Within HSE, germanium on the aluminum site adjacent to calcium on the aluminum site in corundum (Al2O3) (charge +2, spin 1, about C1 symmetry, nucleus: Al with 6 O at 1.80 to 2.19 Å, 2.19 Å from the atom with the most spin) (remark: the isotropic part lacks core polarization) is found to have a principal ²⁷Al hyperfine value (smallest in size) of -10.9 MHz, a principal ²⁷Al hyperfine value (middle in size) of -11.5 MHz and a principal ²⁷Al hyperfine value (largest in size) of -11.9 MHz.
Within HSE, titanium on the aluminum site adjacent to scandium on the aluminum site in wurtzite AlN (space group No. 186) (charge 0, spin 1/2, about Cs symmetry, nucleus: Al with 4 N at 1.88 to 1.91 Å, 3.02 Å from the atom with the most spin) (remark: the isotropic part lacks core polarization) is found to have a principal ²⁷Al hyperfine value (smallest in size) of 23.7 MHz, a principal ²⁷Al hyperfine value (middle in size) of 24.5 MHz and a principal ²⁷Al hyperfine value (largest in size) of 27.4 MHz.